First-principles data

## alpha-Si3N4 [P31c], S substituting for N (site 2 of 4), 1 in 16
PBE results
lattice constant a: 8.045 angstrom
lattice constant c: 5.636 angstrom
mean dopant-site bond length (CN = 3): 2.116 angstrom
change in average atomic volume: 4.669 %

## BiSb3Se3Te3, 2D sheet
PBEsol results
lattice constant a: 4.147 angstrom
b-axis lattice constant: 7.183 angstrom
vertical distance between the top and bottom atoms: 7.350 angstrom

## KAg2SbS4 [I-42m], Mn_Ag center, 1 in 8
PBE results
lattice constant a: 6.798 angstrom
lattice constant c: 9.171 angstrom
mean dopant-site bond length (CN = 4): 2.378 angstrom
change in average atomic volume: -0.288 %

## hexagonal ZnIn2S4 [P63mc], Fe_Zn center, 1 in 6
r2SCAN+D3(BJ) results
lattice constant a: 3.875 angstrom
lattice constant c: 24.48 angstrom
mean dopant-site bond length (CN = 4): 2.317 angstrom
change in average atomic volume: 0.230 %

## LuSi2NbO8 [I-4m2], Ge_Si center (site 1 of 2), 1 in 8
PBE results
lattice constant a: 6.669 angstrom
lattice constant c: 6.009 angstrom
mean dopant-site bond length (CN = 4): 1.760 angstrom
change in average atomic volume: 0.958 %

## Sr2HfO4 [Pbam], Ca_Sr center, 1 in 8
PBE results
lattice constant a: 6.045 angstrom
b-axis lattice constant: 10.30 angstrom
lattice constant c: 3.359 angstrom
mean dopant-site bond length (CN = 7): 2.529 angstrom
change in average atomic volume: -1.355 %

## Pb2SnSe2Te [C2/m], Ga_Sn center, 1 in 5
r2SCAN results
lattice constant a: 7.677 angstrom
b-axis lattice constant: 13.14 angstrom
lattice constant c: 4.532 angstrom
mean dopant-site bond length (CN = 6): 3.084 angstrom
change in average atomic volume: 0.742 %

## Hf3TaC4 [R-3m]
PBE results
lattice constant a: 3.256 angstrom
lattice constant c: 31.97 angstrom

## TiMoS4 [P-6m2], N substituting for S (next to 3 Ti), 1 in 16
PBE+D3(BJ) results
lattice constant a: 3.223 angstrom
lattice constant c: 11.91 angstrom
mean dopant-site bond length (CN = 3): 1.919 angstrom
change in average atomic volume: 0.586 %

## B3As2Sb [Imm2], Te_As center, 1 in 10
LDA results
lattice constant a: 3.495 angstrom
b-axis lattice constant: 10.46 angstrom
lattice constant c: 4.926 angstrom
mean dopant-site bond length (CN = 4): 2.238 angstrom
change in average atomic volume: 1.984 %

## IrPt2PdSi4 [Pm]
PBEsol results
lattice constant a: 5.494 angstrom
b-axis lattice constant: 3.541 angstrom
lattice constant c: 5.989 angstrom

## B20 CoSi [P213], Mn_Co center, 1 in 16
PBE results
lattice constant a: 4.438 angstrom
mean dopant-site bond length (CN = 13): 2.545 angstrom
change in average atomic volume: 0.534 %